Crystal	Space group	Case	Method	Remark	Result
Cu₂La₂O₅	#55	(100) facet, 8.1 Å thick film	vdW-DF3-opt1	doubtful: it includes the strain energy of another functional's geometry	surface energy 1.74 J m⁻²
TaHf₄Se₅Te₅	#156	-	HSE06+D3(BJ)	-	near-Fermi-level density of states (DOS, window half-width ≈ 0.4 eV) 0.228 states/eV per atom
In₂Au₃Pd	#12	(100) facet, 12.0 Å thick film	r²SCAN	doubtful: it includes the strain energy of another functional's geometry	surface energy 0.93 J m⁻²
Sn₃Sr₂O₈	#12	(110) facet, 16.7 Å thick film	r²SCAN	-	surface energy 1.08 J m⁻²
ordered Mg₀.₂₅Hg₀.₂₅Zn₀.₅S	#8	-	r²SCAN+D4	-	V/N 21.6 Å³ per atom
Mg6PtGa2	P-62m	(10-10) surface, 20.1 Å film	BEEF-vdW	-	electron work function 4.03 eV
RaO	#194	-	r²SCAN	-	V/N 22.7 Å³ per atom
In₄Lu₂C₃At₆	#12	-	r²SCAN+D3(BJ)	-	V/N 26.5 Å³ per atom
Ti₆C₅	-	(110) film, thickness ≈ 9 Å, Hf substituted for the outermost Ti	HSE06	-	near-Fermi-level density of states (DOS, window half-width ≈ 0.2 eV) 0.333 states/eV per atom
V₃Zn₂O₈	#12	Sb_V (site 1 of 2), site fraction 1/6	r²SCAN	-	net magnetic moment of the simulation cell (spin only) 2 Bohr magnetons; max. atomic spin moment ms 1.435 Bohr magnetons
BiIn₂Se₄	#74	Sb_Se (next to 1 Bi and 3 In), site fraction 1/16	r²SCAN	-	unit-cell edge length a 8.324 Å; length of lattice vector b 8.416 Å; c 11.95 Å; average nearest-neighbor distance at the 4-coordinate dopant site 2.875 Å; volumetric strain based on volume per atom 1.034 %
MoBi₆O₁₂	#148	Ge_Bi, site fraction 1/18	HSE06	-	computed widest band gap in the vicinity of the Fermi level 1.920 eV; computed HOMO-LUMO gap 1.920 eV; net magnetic moment of the simulation cell (spin only) 1 Bohr magnetons; max. atomic spin moment ms 0.508 Bohr magnetons
Ni₇MnMg₄	#35	closely spaced dopants	MS1	doubtful: it includes the strain energy of another functional's geometry	pair association energy (negative favors association) 0.313 eV
Bi₂InTe₄	#166	neutral V_Te (3-fold site), 28 atoms per supercell	HSE06+D3(BJ)	-	near-Fermi-level density of states (DOS, window half-width ≈ 0.4 eV) 0.283 states/eV per atom
InZn₂NaS₄	#8	-	MACE-MPA-0 (machine-learned potential)	-	modulus of rigidity (Hill average) 14.95 GPa; E_Hill 40.27 GPa; highest phonon frequency at q = 0 for the cell used in the calculation 323.6 1/cm; ν_VRH 0.347; aggregate compressional wave velocity VP 4.249 km/s; polycrystalline transverse sound velocity 2.059 km/s
Au₂Ca₂Ba	#139	Cu_Au, site fraction 1/10	r²SCAN	-	near-Fermi-level density of states (DOS, window half-width ≈ 0.4 eV) 0.716 states/eV per atom